thermal atomic layer deposition of MoSi2 from MoF6 followed by SiH2I2 on the Mo/Si-terminated (110) surface of tetragonal MoSi2, doses: 10 Pa for 2 s then 100 Pa for 10 s, with 5 s purges; a mean-field microkinetic model on rev-vdW-DF2 (worse than guessing on published processes) (remark: this model missed its lab check; some by-products' volatility is assumed; saturation is unsure, as dense layers rebuild the surface; the precursor may go on decomposing, so the real window may end far lower; the film may be impure; by-products leave only because the model's crowding weakens their binding; a dose's limit may be the assumed depth at some temperatures); lower bound of the atomic layer deposition temperature window, scanned over 50–400 °C 75 °C; atomic layer deposition window, upper temperature (scanned 50–400 °C) 400 °C